With MS2, we obtain for an ultrathin sheet of iron bismuth selenide (FeBi2Se4) (+6% in-plane biaxial strain) a D(E) averaged from about 0.2 eV below to about 0.2 eV above EF of 0.512 states/eV per atom, a spin polarization near the Fermi level of -70.75 % and a largest atomic spin magnetic moment of 3.299 Bohr magnetons. Calculations on TaRuIrCo intermetallic in Pmmm, #47 with PBEsol yield a D(E) averaged from about 0.2 eV below to about 0.2 eV above EF of 0.858 states/eV per atom and an average vF of 3.841 10⁵ m/s. With rev-vdW-DF2, we obtain for Cd2Si2P3I3 in Cm, #8 (4 GPa) a D(E) averaged from about 0.2 eV below to about 0.2 eV above EF of 0.351 states/eV per atom. Calculations on PdCoO2 delafossite with PBEsol (remark: doubtful) yield a D(E) averaged from about 0.2 eV below to about 0.2 eV above EF of 0.188 states/eV per atom and an average vF of 4.511 10⁵ m/s. With SCAN, we obtain for SnSi3CGe3 in Amm2, #38 ([010] axis strained by +2%, remaining dimensions unchanged) a D(E) averaged from about 0.2 eV below to about 0.2 eV above EF of 0.232 states/eV per atom. With PBEsol, we obtain for cobalt nickel silicide (Co3NiSi4) in R3, #146 (biaxially strained by +1% in the (11-20) plane) a D(E) averaged from about 0.2 eV below to about 0.2 eV above EF of 0.396 states/eV per atom, an E_strained − E_unstrained of 2.691 meV per atom and an average of the two in-plane principal stresses (tension taken as positive) of 4.109 GPa. Calculations on VGeSi in F222 (+0.8% biaxial strain in the (010) plane) with revPBE yield a D(E) averaged from about 0.2 eV below to about 0.2 eV above EF of 0.645 states/eV per atom. With LDA, we obtain for gamma-MoC in P-6m2 (at 3 GPa) a D(E) averaged from about 0.2 eV below to about 0.2 eV above EF of 0.207 states/eV per atom and an average vF of 5.802 10⁵ m/s. With LDA, we obtain for LaZn intermetallic in Pm-3m, #221 (at the lattice parameters of YZn) a D(E) averaged from about 0.2 eV below to about 0.2 eV above EF of 0.930 states/eV per atom and an average vF of 4.981 10⁵ m/s. Calculations on hafnium platinum germanide (HfPtGe) in P-62m, #189 (2 GPa) with LAK yield a D(E) averaged from about 0.2 eV below to about 0.2 eV above EF of 0.285 states/eV per atom. Calculations on strontium lead rhodium oxide (SrPbRhO4) in I4mm, #107 with SCAN yield a D(E) averaged from about 0.2 eV below to about 0.2 eV above EF of 0.498 states/eV per atom. With PBEsol, we obtain for nickel magnesium germanide (Ni2MgGe) in Fm-3m, #225 a D(E) averaged from about 0.2 eV below to about 0.2 eV above EF of 0.520 states/eV per atom, an average vF of 5.915 10⁵ m/s, a polycrystalline shear modulus in the Voigt-Reuss-Hill approximation of 44.87 GPa, a VRH-averaged elastic modulus E of 121.9 GPa, a second-order elastic constant C11 of 171.7 GPa and a second-order elastic constant C12 of 129.8 GPa.